Simulation summary

TiGaN₂ in P4/mmm
functional: r2SCAN meta-GGA
bulk modulus B_0: 245 GPa

Ca3N2 in C2/m
functional: r2SCAN meta-GGA
bulk modulus B_0: 75 GPa

CrB-type PtTh
functional: r2SCAN meta-GGA
bulk modulus B_0: 130 GPa

AgInTe2 in I-42d
functional: r2SCAN+rVV10
bulk modulus B_0: 45 GPa
lab value: bulk modulus 29.6 GPa (chalcopyrite)